Relaxed structures from a DFT study of P substituting for Ir at the coincidence interface of IrAl(110) with Ta-terminated WC-type TaN(0001)

They can include metastable forms and reference structures, such as a clean host or a free molecule. Learned potentials proposed many of the starting structures, and made any amorphous part.

A slab (Al54Ir53N48PTa64), relaxed in r2SCAN with the first 50 atoms held:
220
Lattice="8.9807 4.2335 0 -8.9807 8.4671 0 0 0 34.85" pbc="T T F"
N -1.95 5.707 13.745
N 2.542 7.819 13.743
N -0.244 8.087 13.735
N -3.048 8.346 13.741
N 0.279 0.396 13.771
N 4.77 2.49 13.796
N 1.943 2.751 13.801
N -0.867 3.027 13.798
N 6.431 4.882 13.774
N 3.621 5.139 13.768
N 0.834 5.423 13.755
N -4.744 5.977 13.754
N 5.324 7.54 13.77
N -5.87 8.606 13.757
N 1.433 10.465 13.773
N -1.383 10.711 13.787
Ta 7.754 3.913 15.245
Ta 4.907 4.146 15.25
Ta 2.093 4.402 15.232
Ta -0.686 4.708 15.226
Ta -3.432 4.993 15.222
Ta 3.816 6.78 15.239
Ta 1.089 7.094 15.209
Ta -1.684 7.385 15.189
Ta -4.498 7.653 15.209
Ta -7.346 7.911 15.234
Ta 2.78 9.493 15.228
Ta -0.026 9.739 15.248
Ta 3.264 1.744 15.273
Ta 0.398 1.987 15.285
Ta 6.559 6.486 15.271
Ta -2.857 9.975 15.262
Ir -1.328 6.019 17.545
Ir 1.797 1.844 17.639
Al -2.725 3.888 17.629
Al 6.279 3.965 17.634
Ir 1.757 6.003 17.62
Ir -4.348 6.069 17.555
Al 3.213 8.14 17.605
Al -5.789 8.193 17.612
Al -2.82 8.19 17.594
Al 0.174 8.168 17.595
Ir -4.238 10.334 17.624
Ir -1.291 10.347 17.609
Ir 1.663 10.329 17.58
Al 0.239 12.428 17.623
Ir -1.173 1.817 17.67
Al 0.322 3.906 17.663
Al 3.326 3.947 17.651
Ir 4.801 6.023 17.682
P -4.793 6.032 4.658
Ta 3.286 1.834 6.52
Ta 0.489 2.055 6.515
Ta -2.313 2.327 6.517
Ta 7.784 3.92 6.507
Ta 4.971 4.212 6.511
Ta 2.16 4.459 6.504
Ta -0.641 4.694 6.509
Ta -3.433 4.96 6.475
Ta 3.843 6.835 6.507
Ta 1.013 7.086 6.506
Ta -1.784 7.355 6.501
Ta -4.578 7.676 6.487
Ta -7.379 7.888 6.502
Ta 2.676 9.462 6.478
Ta -0.113 9.727 6.511
Ta -2.9 10.031 6.512
N -4.769 5.955 7.937
N 0.293 0.391 7.979
N 4.777 2.527 7.99
N 1.97 2.783 7.991
N -0.832 3.036 7.989
N 6.464 4.895 7.988
N 3.654 5.17 7.98
N 0.844 5.419 7.983
N -1.956 5.686 7.981
N 5.339 7.531 7.984
N 2.522 7.796 7.98
N -0.288 8.065 7.974
N -3.079 8.347 7.986
N -5.895 8.613 7.99
N 1.398 10.453 7.982
N -1.401 10.721 7.987
Ta 3.282 1.804 9.421
Ta 0.476 2.063 9.421
Ta -2.331 2.328 9.419
Ta 7.773 3.917 9.417
Ta 4.965 4.185 9.418
Ta 2.158 4.446 9.414
Ta -0.649 4.706 9.412
Ta -3.456 4.975 9.394
Ta 3.842 6.829 9.409
Ta 1.035 7.091 9.406
Ta -1.772 7.356 9.402
Ta -4.576 7.625 9.399
Ta -7.382 7.886 9.41
Ta 2.72 9.475 9.395
Ta -0.086 9.74 9.411
Ta -2.893 10.008 9.416
N 0.285 0.393 10.877
N 4.775 2.513 10.879
N 1.965 2.773 10.879
N -0.841 3.035 10.879
N 6.457 4.889 10.88
N 3.649 5.155 10.875
N 0.844 5.419 10.867
N -1.961 5.685 10.86
N -4.763 5.954 10.854
N 5.335 7.537 10.869
N 2.532 7.806 10.861
N -0.272 8.072 10.859
N -3.079 8.337 10.86
N -5.887 8.599 10.868
N 1.413 10.453 10.864
N -1.396 10.718 10.872
Ta 3.279 1.799 12.337
Ta 0.465 2.061 12.341
Ta -2.342 2.326 12.335
Ta 7.767 3.916 12.337
Ta 4.955 4.176 12.338
Ta 2.148 4.439 12.329
Ta -0.653 4.707 12.322
Ta -3.454 4.978 12.313
Ta 3.838 6.827 12.321
Ta 1.04 7.096 12.309
Ta -1.76 7.364 12.303
Ta -4.567 7.629 12.311
Ta -7.379 7.891 12.328
Ta 2.728 9.482 12.313
Ta -0.076 9.747 12.322
Ta -2.888 10.007 12.329
Al -5.768 6.041 19.701
Al -2.778 6.037 19.68
Al 0.228 6.042 19.682
Al 3.243 6.046 19.727
Ir -1.276 8.159 19.735
Ir 1.72 8.164 19.733
Al 0.231 10.28 19.724
Al 0.266 1.813 19.781
Al 3.255 1.816 19.77
Ir -1.245 3.923 19.77
Ir 1.762 3.914 19.794
Ir 4.757 3.923 19.818
Ir 7.741 3.936 19.815
Al 6.252 6.047 19.769
Ir -7.24 8.175 19.788
Ir -4.261 8.17 19.759
Ir 4.725 8.162 19.752
Al -2.746 10.283 19.751
Ir -4.255 6.045 21.842
Ir -1.259 6.047 21.835
Ir 1.736 6.048 21.833
Ir -1.247 1.817 21.89
Ir 1.747 1.809 21.895
Al -2.754 3.933 21.867
Al 0.246 3.934 21.877
Al 3.245 3.93 21.891
Al 6.246 3.926 21.909
Ir 4.734 6.05 21.872
Al -5.748 8.157 21.895
Al -2.761 8.155 21.874
Al 0.238 8.156 21.851
Al 3.231 8.161 21.855
Ir -4.243 10.271 21.884
Ir -1.249 10.267 21.868
Ir 1.737 10.275 21.857
Al 0.252 12.393 21.908
Ir 1.74 8.151 23.948
Al 0.251 1.806 24.014
Al 3.234 1.802 24.015
Ir -1.253 3.93 23.963
Ir 1.74 3.94 23.966
Ir 4.73 3.924 23.977
Ir 7.735 3.924 23.993
Al -5.748 6.046 23.991
Al -2.748 6.046 23.976
Al 0.244 6.045 23.979
Al 3.231 6.048 23.988
Al 6.226 6.045 23.998
Ir -7.239 8.156 23.996
Ir -4.251 8.155 23.981
Ir -1.247 8.159 23.957
Ir 4.731 8.167 23.957
Al -2.747 10.272 23.994
Al 0.251 10.278 24
Ir -1.258 1.802 26.04
Ir -1.248 6.044 26.03
Ir 4.726 6.046 26.038
Ir -4.242 6.051 26.03
Ir -4.242 10.264 26.044
Ir -1.254 10.284 26.04
Ir 1.74 1.766 26.07
Al -2.751 3.929 26.126
Al 0.246 3.924 26.133
Al 3.222 3.923 26.138
Al 6.214 3.924 26.13
Ir 1.739 6.045 26.054
Al -2.731 8.159 26.12
Al 0.259 8.164 26.127
Al 3.232 8.166 26.126
Ir 1.742 10.316 26.059
Al -5.806 8.157 26.301
Al 0.31 12.391 26.307
Ir -1.259 3.939 28.111
Ir 1.725 3.86 28.126
Ir 4.704 3.945 28.119
Ir 7.65 3.929 28.128
Ir -1.223 8.139 28.113
Ir 4.737 8.149 28.11
Ir -4.167 8.153 28.123
Ir 1.755 8.226 28.121
Al 0.168 1.796 28.27
Al 3.307 1.794 28.271
Al -2.724 6.025 28.343
Al 0.275 6.042 28.337
Al 3.203 6.045 28.34
Al -5.67 6.057 28.261
Al 0.178 10.289 28.267
Al 6.203 6.061 28.35
Al -2.748 10.275 28.368

A slab (Al54Ir53N48PTa64), relaxed in r2SCAN with the first 50 atoms held:
220
Lattice="8.9807 4.2335 0 -8.9807 8.4671 0 0 0 34.85" pbc="T T F"
N -1.95 5.707 13.745
N 2.542 7.819 13.743
N -0.244 8.087 13.735
N -3.048 8.346 13.741
N 0.279 0.396 13.771
N 4.77 2.49 13.796
N 1.943 2.751 13.801
N -0.867 3.027 13.798
N 6.431 4.882 13.774
N 3.621 5.139 13.768
N 0.834 5.423 13.755
N -4.744 5.977 13.754
N 5.324 7.54 13.77
N -5.87 8.606 13.757
N 1.433 10.465 13.773
N -1.383 10.711 13.787
Ta 7.754 3.913 15.245
Ta 4.907 4.146 15.25
Ta 2.093 4.402 15.232
Ta -0.686 4.708 15.226
Ta -3.432 4.993 15.222
Ta 3.816 6.78 15.239
Ta 1.089 7.094 15.209
Ta -1.684 7.385 15.189
Ta -4.498 7.653 15.209
Ta -7.346 7.911 15.234
Ta 2.78 9.493 15.228
Ta -0.026 9.739 15.248
Ta 3.264 1.744 15.273
Ta 0.398 1.987 15.285
Ta 6.559 6.486 15.271
Ta -2.857 9.975 15.262
Ir -1.328 6.019 17.545
Ir 1.797 1.844 17.639
Al -2.725 3.888 17.629
Al 6.279 3.965 17.634
Ir 1.757 6.003 17.62
Ir -4.348 6.069 17.555
Al 3.213 8.14 17.605
Al -5.789 8.193 17.612
Al -2.82 8.19 17.594
Al 0.174 8.168 17.595
Ir -4.238 10.334 17.624
Ir -1.291 10.347 17.609
Ir 1.663 10.329 17.58
Al 0.239 12.428 17.623
Ir -1.173 1.817 17.67
Al 0.322 3.906 17.663
Al 3.326 3.947 17.651
Ir 4.801 6.023 17.682
Ta 3.279 1.808 6.509
Ta 0.472 2.071 6.51
Ta -2.334 2.334 6.508
Ta 7.769 3.925 6.51
Ta 4.963 4.188 6.51
Ta 2.157 4.451 6.507
Ta -0.649 4.716 6.504
Ta -3.456 4.981 6.502
Ta 3.841 6.833 6.505
Ta 1.035 7.098 6.501
Ta -1.772 7.364 6.5
Ta -4.579 7.629 6.503
Ta -7.386 7.894 6.507
Ta 2.719 9.481 6.502
Ta -0.088 9.746 6.503
Ta -2.895 10.011 6.506
N 0.283 0.398 7.984
N 4.774 2.515 7.984
N 1.967 2.778 7.985
N -0.839 3.042 7.984
N 6.457 4.895 7.986
N 3.651 5.159 7.983
N 0.846 5.423 7.979
N -1.96 5.689 7.976
N -4.766 5.955 7.976
N 5.336 7.54 7.98
N 2.531 7.806 7.977
N -0.275 8.072 7.975
N -3.082 8.338 7.976
N -5.89 8.602 7.981
N 1.408 10.454 7.978
N -1.399 10.719 7.981
Ta 3.28 1.801 9.416
Ta 0.472 2.064 9.418
Ta -2.334 2.328 9.415
Ta 7.771 3.918 9.416
Ta 4.963 4.18 9.416
Ta 2.157 4.444 9.413
Ta -0.648 4.709 9.409
Ta -3.453 4.975 9.406
Ta 3.842 6.826 9.409
Ta 1.038 7.092 9.403
Ta -1.768 7.358 9.401
Ta -4.575 7.624 9.405
Ta -7.383 7.888 9.412
Ta 2.722 9.475 9.405
Ta -0.084 9.741 9.408
Ta -2.892 10.005 9.412
N 0.283 0.394 10.876
N 4.774 2.51 10.876
N 1.964 2.772 10.877
N -0.843 3.036 10.876
N 6.455 4.889 10.878
N 3.649 5.152 10.874
N 0.844 5.419 10.866
N -1.959 5.687 10.861
N -4.762 5.955 10.861
N 5.335 7.536 10.87
N 2.534 7.805 10.862
N -0.269 8.073 10.857
N -3.077 8.337 10.859
N -5.888 8.599 10.868
N 1.413 10.454 10.865
N -1.396 10.717 10.871
Ta 3.278 1.799 12.335
Ta 0.464 2.061 12.34
Ta -2.342 2.325 12.334
Ta 7.767 3.916 12.336
Ta 4.955 4.175 12.337
Ta 2.148 4.439 12.328
Ta -0.653 4.707 12.321
Ta -3.453 4.978 12.316
Ta 3.838 6.826 12.322
Ta 1.041 7.096 12.309
Ta -1.759 7.364 12.303
Ta -4.567 7.629 12.313
Ta -7.38 7.891 12.328
Ta 2.728 9.482 12.316
Ta -0.077 9.747 12.321
Ta -2.888 10.007 12.328
Al -5.767 6.041 19.701
Al -2.778 6.037 19.681
Al 0.228 6.041 19.682
Al 3.244 6.045 19.728
Ir -1.275 8.159 19.734
Ir 1.721 8.165 19.731
Al 0.231 10.281 19.725
Al 0.266 1.814 19.782
Al 3.255 1.816 19.771
Ir -1.246 3.923 19.77
Ir 1.762 3.913 19.794
Ir 4.758 3.924 19.82
Ir 7.74 3.937 19.815
Al 6.253 6.047 19.769
Ir -7.241 8.175 19.788
Ir -4.26 8.17 19.758
Ir 4.725 8.162 19.753
Al -2.745 10.284 19.752
Ir -4.255 6.047 21.844
Ir -1.259 6.046 21.837
Ir 1.737 6.047 21.831
Al 0.241 8.156 21.846
Ir -1.248 1.818 21.892
Ir 1.747 1.81 21.895
Al -2.754 3.934 21.868
Al 0.246 3.933 21.878
Al 3.244 3.93 21.891
Al 6.248 3.925 21.912
Ir 4.735 6.05 21.875
Al -5.749 8.158 21.889
Al -2.759 8.155 21.868
Al 3.231 8.161 21.855
Ir -4.242 10.27 21.886
Ir -1.248 10.267 21.869
Ir 1.738 10.275 21.856
Al 0.249 12.393 21.906
Ir 1.74 8.152 23.946
Al 0.252 1.805 24.02
Al 3.235 1.805 24.02
Ir -1.256 3.929 23.966
Ir 1.739 3.939 23.965
Ir 4.728 3.917 23.982
Ir 7.736 3.924 23.996
Al -5.747 6.044 23.998
Al -2.753 6.046 23.982
Al 0.246 6.044 23.976
Al 3.23 6.048 23.988
Al 6.227 6.044 24.002
Ir -7.239 8.157 23.989
Ir -4.252 8.156 23.973
Ir -1.244 8.159 23.95
Ir 4.729 8.174 23.963
Al -2.748 10.274 24.002
Al 0.256 10.28 24.001
Ir -1.256 1.799 26.048
Ir -1.247 6.039 26.03
Ir 1.734 6.045 26.049
Ir 4.723 6.046 26.035
Ir -1.244 10.29 26.041
Ir 1.748 1.764 26.08
Al -2.76 3.925 26.128
Al 0.244 3.92 26.129
Al 3.22 3.92 26.137
Al 6.207 3.924 26.129
Ir -4.237 6.079 26.054
Al -2.706 8.163 26.085
Al 0.261 8.165 26.119
Al 3.23 8.17 26.127
Ir -4.238 10.236 26.068
Ir 1.747 10.319 26.067
Al -5.788 8.156 26.248
Al -8.647 8.16 26.328
Ir -1.27 3.929 28.112
Ir 1.71 3.892 28.124
Ir 4.698 3.927 28.115
Ir 7.644 3.933 28.126
Ir -1.25 8.145 28.088
Ir 1.736 8.195 28.12
Ir 4.726 8.163 28.111
Ir -4.182 8.147 28.204
Al 0.181 1.794 28.277
Al -2.738 6.012 28.317
Al 0.261 6.044 28.333
Al 3.212 6.045 28.333
Al -2.763 10.289 28.337
Al 0.195 10.291 28.267
Al 3.23 1.856 28.365
Al -5.744 5.996 28.355
Al 6.185 6.057 28.357
P -5.901 8.166 29.652
